Calculated properties

DFT-r2SCAN gives an O atom (bonded to 1 Ga and 3 Zn; 3.72 Å from the defect) at interstitial H (charge -1; as H on metal; nearest metals Ga at 1.6 Å, Zn at 1.8 Å, Ga at 3.0 Å, Ga at 3.1 Å and Ga at 3.2 Å) in amorphous gallium-zinc oxide (2:1 Ga:Zn) (remark: not checked against measurements; a learned potential made the glass; usually not the lowest form at this charge; includes a lasting rearrangement of the glass; without the cell's charged background, about 0.2 eV higher per unit of positive charge; with the core hole its sign may differ) an initial-state O 1s binding energy relative to the average for oxygen in the defect-free film of 0.22 eV and an O 1s BE shift (initial state only, same atom, defective minus pristine) of -0.32 eV.
DFT-r2SCAN predicts that an O atom (bonded to 2 In, 1 Ga and 1 Zn; 3.32 Å from the defect) at an O vacancy with one H 2.6 Å away (charge -1; as H on metal; the missing O was bonded to 1 In, 1 Ga and 1 Zn; the metals nearest to the vacant site are In at 1.5 Å, Ga at 1.6 Å, Ga at 2.6 Å, Ga at 3.5 Å and Ga at 3.6 Å) in InGaZnO<sub>4</sub> (amorphous) (remark: not checked against measurements; a learned potential made the glass; the structure isn't a minimum in HSE06; metals trap two of the electrons, and in HSE06 such forms are almost never as stable as charge +1; without the cell's charged background, about 0.2 eV higher per unit of positive charge; with the core hole its sign may differ) has an initial-state O 1s binding energy relative to the average for oxygen in the defect-free film of -0.04 eV and an O 1s BE shift (initial state only, same atom, defective minus pristine) of -0.09 eV.
DFT-r2SCAN predicts that an O atom (bonded to 3 In and 1 Zn; 3.37 Å from the defect) at an O vacancy (charge 0; the missing O was bonded to 1 Ga and 3 Zn; nearest metals Zn at 1.6 Å, Ga at 1.7 Å, Zn at 2.3 Å, Zn at 2.5 Å and In at 3.2 Å) in amorphous In-Ga-Zn oxide (In:Ga:Zn = 3:2:1) (remark: not checked against measurements; a learned potential made the glass; with the core hole its sign may differ) has an initial-state O 1s binding energy relative to the average for oxygen in the defect-free film of -0.21 eV and an O 1s BE shift (initial state only, same atom, defective minus pristine) of -0.03 eV.
DFT-r2SCAN predicts that an O atom (bonded to 1 In and 2 Ga; 3.97 Å from the defect) at an O vacancy (charge 0; the missing O was bonded to 1 In and 2 Ga; nearest metals In at 1.4 Å, Ga at 1.8 Å, Ga at 2.3 Å, In at 3.5 Å and In at 3.5 Å) in amorphous oxide with a metal composition of In:Ga:Zn = 3:1:1 (remark: not checked against measurements; a learned potential made the glass; it may ionize in a larger cell; with the core hole its sign may differ) has an initial-state O 1s binding energy relative to the average for oxygen in the defect-free film of -0.28 eV and an O 1s BE shift (initial state only, same atom, defective minus pristine) of 0.27 eV.
DFT-r2SCAN gives an O atom (bonded to 1 In and 2 Zn; to 1 In and 3 Zn without the defect; 1.60 Å from the defect) at interstitial H (charge -1; as a hydroxyl; nearest metals Zn at 2.4 Å, Zn at 2.5 Å, Zn at 2.7 Å, Zn at 2.8 Å and Zn at 2.8 Å) in amorphous In-Zn oxide (In:Zn = 1:5) (remark: not checked against measurements; a learned potential made the glass; it may ionize in a larger cell; metals trap two of the electrons, and in HSE06 such forms are almost never as stable as charge +1; without the cell's charged background, about 0.2 eV higher per unit of positive charge; with the core hole its sign may differ) an initial-state O 1s binding energy relative to the average for oxygen in the defect-free film of -0.48 eV and an O 1s BE shift (initial state only, same atom, defective minus pristine) of -0.57 eV.
DFT-r2SCAN gives an O atom (bonded to 4 In; 2.80 Å from the defect) at an O vacancy holding one H (charge +1; as H on metal; the missing O was bonded to 3 In; nearest metals In at 1.7 Å, In at 2.0 Å, In at 3.3 Å, Zn at 3.5 Å and In at 3.6 Å) in amorphous indium-zinc oxide (2:1 In:Zn) (remark: not checked against measurements; a learned potential made the glass; includes a lasting rearrangement of the glass; without the cell's charged background, about 0.2 eV higher per unit of positive charge; with the core hole its sign may differ) an initial-state O 1s binding energy relative to the average for oxygen in the defect-free film of -0.11 eV and an O 1s BE shift (initial state only, same atom, defective minus pristine) of -0.05 eV.
DFT-r2SCAN predicts that an O atom (bonded to 3 In and 1 Ga; 3.40 Å from the defect) at interstitial H (charge +1; as a hydroxyl; nearest metals Ga at 2.4 Å, In at 2.6 Å, Ga at 2.9 Å, In at 2.9 Å and In at 3.1 Å) in amorphous indium-gallium oxide (2:1 In:Ga) (remark: not checked against measurements; a learned potential made the glass; without the cell's charged background, about 0.2 eV higher per unit of positive charge; with the core hole its sign may differ) has an initial-state O 1s binding energy relative to the average for oxygen in the defect-free film of 0.37 eV and an O 1s BE shift (initial state only, same atom, defective minus pristine) of 0.42 eV.
DFT-r2SCAN gives an O atom (bonded to 1 In and 3 Zn; 2.84 Å from the defect) at an O vacancy (charge 0; the missing O was bonded to 1 In and 3 Zn; nearest metals Zn at 1.5 Å, In at 1.9 Å, Zn at 2.3 Å, Zn at 2.5 Å and Zn at 3.7 Å) in amorphous oxide with a metal composition of In:Ga:Zn = 2:1:2 (remark: not checked against measurements; a learned potential made the glass; with the core hole its sign may differ) an initial-state O 1s binding energy relative to the average for oxygen in the defect-free film of -0.42 eV and an O 1s BE shift (initial state only, same atom, defective minus pristine) of -0.27 eV.
DFT-r2SCAN gives an O atom (neighbours Ga at 1.83 Å (which has 4 O), Ga at 1.89 Å (4 O), Zn at 1.93 Å (4 O)) in amorphous gallium-zinc oxide (1:2 Ga:Zn) (defect-free, quenched sample 3) (remark: not checked against measurements; a learned potential made the glass) an initial-state O 1s binding energy relative to the average for oxygen in the defect-free film of -0.20 eV.
DFT-r2SCAN predicts that an O atom (neighbours Zn at 1.98 Å (which has 4 O), Zn at 2.00 Å (4 O), In at 2.15 Å (5 O), In at 2.25 Å (6 O); 2.56 Å from the defect) at an O vacancy (charge 0; the missing O was bonded to 1 In and 2 Zn; nearest metals Zn at 1.6 Å, Zn at 1.6 Å, In at 2.1 Å, Zn at 2.8 Å and In at 3.0 Å) in amorphous oxide with a metal composition of In:Ga:Zn = 1:1:2 (remark: not checked against measurements; a learned potential made the glass; with the core hole its sign may differ) has an initial-state O 1s binding energy relative to the average for oxygen in the defect-free film of -0.42 eV and an O 1s BE shift (initial state only, same atom, defective minus pristine) of 0.23 eV.
DFT-r2SCAN gives an O atom (bonded to 2 Ga; 4.00 Å from the defect) at an O vacancy (charge 0; the missing O was bonded to 4 Ga; nearest metals Ga at 1.9 Å, Ga at 1.9 Å, Ga at 2.4 Å, Ga at 2.8 Å and Ga at 3.1 Å) in amorphous In-Ga oxide (In:Ga = 1:5) (remark: not checked against measurements; a learned potential made the glass; includes a lasting rearrangement of the glass; with the core hole its sign may differ) an initial-state O 1s binding energy relative to the average for oxygen in the defect-free film of -0.90 eV and an O 1s BE shift (initial state only, same atom, defective minus pristine) of 0.12 eV.
DFT-r2SCAN gives an O atom (bonded to 4 Ga; 3.16 Å from the defect) at an O vacancy (charge 0; the missing O was bonded to 1 In and 2 Ga; nearest metals In at 1.6 Å, Ga at 1.7 Å, Ga at 2.4 Å, Ga at 3.2 Å and Ga at 3.7 Å) in amorphous In-Ga oxide (In:Ga = 1:2) (remark: not checked against measurements; a learned potential made the glass; with the core hole its sign may differ) an initial-state O 1s binding energy relative to the average for oxygen in the defect-free film of 0.83 eV and an O 1s BE shift (initial state only, same atom, defective minus pristine) of -0.10 eV.
DFT-r2SCAN predicts that an O atom (bonded to 3 Ga; 2.76 Å from the defect) at an O vacancy holding two H (charge 0; as two H on metals; the missing O was bonded to 3 Ga; nearest metals Ga at 1.9 Å, Ga at 2.2 Å, Ga at 2.6 Å, Ga at 2.7 Å and Ga at 2.9 Å) in Ga<sub>2</sub>O<sub>3</sub> (amorphous) (remark: not checked against measurements; a learned potential made the glass; with the core hole its sign may differ) has an initial-state O 1s binding energy relative to the average for oxygen in the defect-free film of -0.16 eV and an O 1s BE shift (initial state only, same atom, defective minus pristine) of 0.00 eV.
DFT-r2SCAN gives an O atom (bonded to 2 In and 2 Zn; 2.82 Å from the defect) at an O vacancy (charge +2; the missing O was bonded to 1 In and 2 Ga; nearest metals In at 2.4 Å, Ga at 2.4 Å, Zn at 2.7 Å, Zn at 2.8 Å and Zn at 3.0 Å) in amorphous oxide with a metal composition of In:Ga:Zn = 1:2:1 (remark: not checked against measurements; a learned potential made the glass; without the cell's charged background, about 0.2 eV higher per unit of positive charge; with the core hole its sign may differ) an initial-state O 1s binding energy relative to the average for oxygen in the defect-free film of 0.03 eV and an O 1s BE shift (initial state only, same atom, defective minus pristine) of 0.12 eV.
DFT-r2SCAN gives an O atom (bonded to 2 In and 1 Zn; 3.04 Å from the defect) at an O vacancy (charge +2; the missing O was bonded to 2 In, 1 Ga and 1 Zn; nearest metals In at 1.9 Å, Ga at 2.0 Å, In at 2.6 Å, In at 2.9 Å and Zn at 3.2 Å) in amorphous In-Ga-Zn oxide (In:Ga:Zn = 3:1:2) (remark: not checked against measurements; a learned potential made the glass; includes a lasting rearrangement of the glass; without the cell's charged background, about 0.2 eV higher per unit of positive charge; with the core hole its sign may differ) an initial-state O 1s binding energy relative to the average for oxygen in the defect-free film of -0.32 eV and an O 1s BE shift (initial state only, same atom, defective minus pristine) of 0.05 eV.
DFT-r2SCAN predicts that an O atom (bonded to 2 In and 2 Zn; 3.35 Å from the defect) at an O vacancy holding one H (charge -1; as H on metal; the missing O was bonded to 2 In and 1 Ga; nearest metals Ga at 2.0 Å, In at 2.4 Å, In at 2.4 Å, Zn at 3.1 Å and Ga at 3.1 Å) in amorphous oxide with a metal composition of In:Ga:Zn = 2:1:3 (remark: not checked against measurements; a learned potential made the glass; it may ionize in a larger cell; metals trap two of the electrons, and in HSE06 such forms are almost never as stable as charge +1; includes a lasting rearrangement of the glass; without the cell's charged background, about 0.2 eV higher per unit of positive charge; with the core hole its sign may differ) has an initial-state O 1s binding energy relative to the average for oxygen in the defect-free film of -0.37 eV and an O 1s BE shift (initial state only, same atom, defective minus pristine) of -0.22 eV.